PBEsol run on polar orthorhombic (Pca21) HfO2, (001) film at -3% biaxial strain, uniform polarization reversal through the tetragonal structure (remark: not checked against measurements) finished: polarization reversal barrier = 84.5 meV per formula unit, spontaneous polarisation along c, taken as half the switched charge = 63.6 μC/cm²
r2SCAN+rVV10 run on ZrO₂:Gd (Pca2₁, 6.25% cation-site substitution, 1.56% of O sites vacant for charge balance), ε = -1% (biaxial), (111) film, Zr₃₀Gd₂O₆₃ SQS supercell, uniform P reversal, oxygen moving across the cation planes via a Pbcm structure (remark: not checked against measurements) finished: polarization reversal barrier = 141.6 meV per formula unit, E_reversed − E_initial (dopants fixed in place) = 24.1 meV per formula unit, spontaneous polarisation along c, taken as half the switched charge = 67.0 μC/cm², spontaneous polarisation normal to the film surface, Ps,⊥ = 39.4 μC/cm²
PBEsol run on polar orthorhombic ZrO₂ with Te substituting for 6.25% of the cations, unstressed, one Zr₃₀Te₂O₆₄ SQS, uniform polarization inversion, SA-type oxygen displacement across the cation planes, Pbcm structure on the path (remark: not checked against measurements) finished: polarization reversal barrier = 146.1 meV per formula unit, E_reversed − E_initial (dopants fixed in place) = 0.0 meV per formula unit, spontaneous polarisation along c, taken as half the switched charge = 69.5 μC/cm²
r2SCAN run on polar Pca2₁ HfO₂ with cation-site Ta and anion-site N fractions of 6.25% and 3.12% respectively, zero external stress, single Hf₃₀Ta₂O₆₂N₂ SQS cell, concerted ferroelectric switching via tetragonal geometry (remark: not checked against measurements; the tetragonal structure is distorted) finished: polarization reversal barrier = 78.8 meV per formula unit, E_reversed − E_initial (dopants fixed in place) = -0.7 meV per formula unit, spontaneous polarisation along c, taken as half the switched charge = 51.7 μC/cm²
r2SCAN run on ZrO₂ with molybdenum on 6.25% of its cation sites and charge-compensating vacancies on 3.12% of its cation sites, in the polar orthorhombic Pca2_1 phase, unstressed, one Zr₂₉Mo₂O₆₄ SQS, uniform polarization inversion, SA-type oxygen displacement across the cation planes, Pbcm structure on the path (remark: not checked against measurements) finished: polarization reversal barrier = 139.4 meV per formula unit, E_reversed − E_initial (dopants fixed in place) = 4.8 meV per formula unit, spontaneous polarisation along c, taken as half the switched charge = 70.3 μC/cm²
r2SCAN+rVV10 run on Hf₀.₅Zr₀.₅O₂:Mg (Pca2₁, 3.12% cation-site substitution, 1.56% of O sites vacant for charge balance), (001) film under -1% biaxial strain, one quasirandom Zr₁₆Hf₁₅MgO₆₃ supercell, lowest of the unconstrained polarization-reversal paths found, 32 f.u. reversed (remark: not checked against measurements; the path passes a structure below both polar states) finished: polarization reversal barrier = 31.8 meV per formula unit
HSE06 on r2SCAN+rVV10 geometries run on cation-deficient wurtzite GaN with 6.25% of cation sites vacant to compensate Ge on 18.8% of cation sites, zero external stress, single Ga₃₆Ge₉N₄₈ SQS cell, lowest-lying free (unconstrained) switching path found, 48-f.u. cell (remark: not checked against measurements) finished: polarization reversal barrier = 85.9 meV per formula unit
r2SCAN+rVV10 run on ZrO₂:Sr (Pca2₁, 3.12% cation-site substitution, 1.56% of O sites vacant for charge balance), +1% biaxially strained (001) film, disorder represented by a single Zr₃₁SrO₆₃ SQS, concerted polarization flip along the tetragonal pathway (remark: not checked against measurements; the tetragonal structure is distorted) finished: polarization reversal barrier = 36.5 meV per formula unit, E_reversed − E_initial (dopants fixed in place) = 22.3 meV per formula unit, spontaneous polarisation along c, taken as half the switched charge = 44.8 μC/cm²